non-crystalline Ga-Zn oxide of metal composition Ga:Zn = 2:1, O atom (bonded to 1 Ga and 2 Zn at 1.87 to 1.91 Å), sample 5, generated by quenching, no defect introduced / r²SCAN with semicore states (remark: such values missed their lab check; a learned potential made the glass) / electric quadrupole coupling constant C_Q of the O-17 nucleus: 5.56 MHz
amorphous Ga2O3, O atom (bonded to 3 Ga; 3.31 Å from the defect) at an O vacancy holding one H (charge -1; as H on metal; the missing O was bonded to 3 Ga; nearest metals Ga at 1.6 Å, Ga at 1.9 Å, Ga at 2.1 Å, Ga at 3.2 Å and Ga at 3.4 Å) / LAK on r²SCAN geometries (remark: such values missed their lab check; a learned potential made the glass; metals trap two of the electrons) / electric quadrupole coupling constant C_Q of the O-17 nucleus: 5.67 MHz
non-crystalline In-Zn oxide of metal composition In:Zn = 2:1, O atom (bonded to 2 In and 2 Zn; 2.96 Å from the defect) at interstitial H (charge -1; as H on metal; nearest metals In at 1.9 Å, In at 2.0 Å, In at 2.2 Å, In at 3.0 Å and Zn at 3.3 Å) / HSE06 on r²SCAN geometries (remark: such values missed their lab check; a learned potential made the glass; usually not the lowest form at this charge; includes a lasting rearrangement of the glass) / electric quadrupole coupling constant C_Q of the O-17 nucleus: -2.61 MHz
amorphous Ga-Zn oxide (Ga:Zn = 5:1), O atom (bonded to 3 Ga and 1 Zn at 1.87 to 2.49 Å), defect-free, quenched sample 8 / r²SCAN with semicore states (remark: such values missed their lab check; a learned potential made the glass) / electric quadrupole coupling constant C_Q of the O-17 nucleus: 3.97 MHz
non-crystalline In-Ga oxide of metal composition In:Ga = 1:1, O atom (bonded to 1 In and 2 Ga; 3.45 Å from the defect) at an O vacancy holding two H (charge 0; as two H on metals; the missing O was bonded to 2 In and 2 Ga; nearest metals Ga at 2.2 Å, Ga at 2.2 Å, In at 2.3 Å, In at 2.8 Å and In at 3.4 Å) / HSE06 on r²SCAN geometries (remark: such values missed their lab check; a learned potential made the glass) / electric quadrupole coupling constant C_Q of the O-17 nucleus: 5.60 MHz
non-crystalline Ga-Zn oxide of metal composition Ga:Zn = 1:5, O atom (neighbours Zn at 1.98 Å (which has 4 O), Zn at 1.98 Å (4 O), Zn at 2.00 Å (4 O), Zn at 2.04 Å (4 O); 2.73 Å from the defect) at an O vacancy holding one H (charge +1; as H on metal; the missing O was bonded to 5 Zn; nearest metals Zn at 1.9 Å, Zn at 2.3 Å, Zn at 2.3 Å, Zn at 2.4 Å and Zn at 2.7 Å) / r2SCAN (remark: such values missed their lab check; a learned potential made the glass) / electric quadrupole coupling constant C_Q of the O-17 nucleus: -3.08 MHz / η_Q: 0.54
non-crystalline In-Ga oxide of metal composition In:Ga = 1:5, O atom (bonded to 3 Ga at 1.88 to 1.95 Å), sample 4, generated by quenching, no defect introduced / r²SCAN with semicore states (remark: such values missed their lab check; a learned potential made the glass) / electric quadrupole coupling constant C_Q of the O-17 nucleus: 3.13 MHz
amorphous oxide with a metal composition of In:Ga:Zn = 2:1:3, O atom (bonded to 2 In and 1 Zn; 3.67 Å from the defect) at interstitial H (charge -1; as H on metal; nearest metals Zn at 1.7 Å, In at 1.9 Å, Zn at 2.9 Å, Zn at 3.4 Å and Ga at 3.5 Å) / LAK on r²SCAN geometries (remark: such values missed their lab check; a learned potential made the glass; usually not the lowest form at this charge; includes a lasting rearrangement of the glass) / electric quadrupole coupling constant C_Q of the O-17 nucleus: -4.81 MHz
amorphous oxide with a metal composition of In:Ga:Zn = 4:1:1, O atom (bonded to 3 In; 2.29 Å from the defect) at an O vacancy with one H 2.9 Å away (charge -1; as H on metal; the missing O was bonded to 3 In and 1 Zn; the metals nearest to the vacant site are In at 1.9 Å, In at 2.1 Å, Zn at 2.2 Å, In at 2.2 Å and In at 3.6 Å) / LAK on r²SCAN geometries (remark: such values missed their lab check; a learned potential made the glass; it may ionize in a larger cell; metals trap two of the electrons, and in HSE06 such forms are almost never as stable as charge +1) / electric quadrupole coupling constant C_Q of the O-17 nucleus: 3.37 MHz
amorphous In-Ga-Zn oxide (In:Ga:Zn = 5:1:6), O atom (bonded to 3 In and 1 Zn at 2.00 to 2.28 Å), defect-free, quenched sample 5 / LAK on r²SCAN geometries (remark: such values missed their lab check; a learned potential made the glass; the sign means little, as η is near 1) / electric quadrupole coupling constant C_Q of the O-17 nucleus: 1.64 MHz
amorphous oxide with a metal composition of In:Ga:Zn = 3:1:1, O atom (bonded to 2 In and 1 Ga at 1.86 to 2.18 Å) (the lower in coupling of 2 such), sample 5, generated by quenching, no defect introduced / LAK on r²SCAN geometries (remark: such values missed their lab check; a learned potential made the glass) / electric quadrupole coupling constant C_Q of the O-17 nucleus: 4.57 MHz
low-density non-crystalline InGaZnO4 (mass density 4.75 g/cm³), O atom (bonded to 1 In, 1 Ga and 1 Zn; 3.67 Å from the defect) at interstitial H (charge +1; as a hydroxyl; nearest metals Ga at 2.4 Å, Zn at 2.6 Å, In at 2.7 Å, Ga at 3.2 Å and Zn at 3.3 Å) / r2SCAN (remark: such values missed their lab check; a learned potential made the glass; includes a lasting rearrangement of the glass) / electric quadrupole coupling constant C_Q of the O-17 nucleus: 4.37 MHz / η_Q: 0.56
amorphous In2O3, O atom (bonded to 3 In at 2.03 to 2.09 Å), defect-free, quenched sample 5 / LAK on r²SCAN geometries (remark: such values missed their lab check; a learned potential made the glass) / electric quadrupole coupling constant C_Q of the O-17 nucleus: 4.06 MHz
amorphous oxide with a metal composition of In:Ga:Zn = 1:2:1, O atom (bonded to 2 Ga and 1 Zn at 1.82 to 1.98 Å), sample 6, generated by quenching, no defect introduced / LAK on r²SCAN geometries (remark: such values missed their lab check; a learned potential made the glass) / electric quadrupole coupling constant C_Q of the O-17 nucleus: 5.51 MHz
non-crystalline In-Ga oxide of metal composition In:Ga = 1:2, O atom (bonded to 1 In and 2 Ga; 2.95 Å from the defect) at an O vacancy holding one H (charge -1; as H on metal; the missing O was bonded to 1 In and 2 Ga; nearest metals Ga at 1.7 Å, Ga at 1.9 Å, In at 2.2 Å, In at 3.2 Å and Ga at 3.5 Å) / HSE06 on r²SCAN geometries (remark: such values missed their lab check; a learned potential made the glass; the structure isn't a minimum in HSE06; metals trap two of the electrons, and in HSE06 such forms are almost never as stable as charge +1) / electric quadrupole coupling constant C_Q of the O-17 nucleus: 6.18 MHz
amorphous oxide with a metal composition of In:Ga:Zn = 10:1:1, O atom (bonded to 3 In; to 3 In and 1 Zn without the defect; 3.22 Å from the defect) at an O vacancy with one H 2.6 Å away (charge -1; as H on metal; the missing O was bonded to 3 In; the metals nearest to the vacant site are In at 1.9 Å, In at 2.2 Å, In at 2.3 Å, In at 2.9 Å and Zn at 3.2 Å) / r2SCAN (remark: such values missed their lab check; a learned potential made the glass; it may ionize in a larger cell; metals trap two of the electrons, and in HSE06 such forms are almost never as stable as charge +1) / electric quadrupole coupling constant C_Q of the O-17 nucleus: 2.75 MHz / η_Q: 0.65